a free-standing (001) film of 6 cation layers cut from polar orthorhombic (Pca21) ZrO2 (polar axis c, at -3% biaxial strain, with 1 × (OH⁻ added on the positive face and H⁺ added on the negative face) per 25 Å² cell) was studied in r2SCAN+rVV10 (remark: not checked against measurements), where its effective CN in cation plane 1, counted from the surface toward which the polarization points equals 5.6, its effective CN in cation plane 2, counted from the surface toward which the polarization points equals 6.7, its effective CN in cation plane 3, counted from the surface toward which the polarization points equals 6.7, its effective CN in cation plane 4, counted from the surface toward which the polarization points equals 6.8, its effective CN in cation plane 5, counted from the surface toward which the polarization points equals 6.6 and its effective CN in cation plane 6, counted from the surface toward which the polarization points equals 5.8.
Within r2SCAN+rVV10, a free-standing (010) film of 6 cation layers cut from monoclinic (P21/c) HfO2 (with 1 × (3 O replaced by 2 N) on each face per 26 Å² cell) (remark: not checked against measurements) is found to have an effective co-ordination number of cation layer 1, counting inwards from each face and averaging the two of 4.6, an effective co-ordination number of cation layer 2, counting inwards from each face and averaging the two of 6.1 and an effective co-ordination number of cation layer 3, counting inwards from each face and averaging the two of 6.8.
a vacuum-separated Hf0.5Zr0.5O2 (-111) slab containing 5 cation layers and constructed from the monoclinic structure (space group P21/c) (Hf and Zr in alternate planes, with 4 × (O replaced by NH) on each face per 44 Å² cell) was studied in r2SCAN+rVV10 (remark: not checked against measurements; sensitive to the arrangement of H), where its ECoN in cation layer 1 (numbered from the side with the higher vacuum level) equals 6.0, its ECoN in cation layer 2 (numbered from the side with the higher vacuum level) equals 6.8, its ECoN in cation layer 3 (numbered from the side with the higher vacuum level) equals 6.7, its ECoN in cation layer 4 (numbered from the side with the higher vacuum level) equals 6.8 and its ECoN in cation layer 5 (numbered from the side with the higher vacuum level) equals 5.9.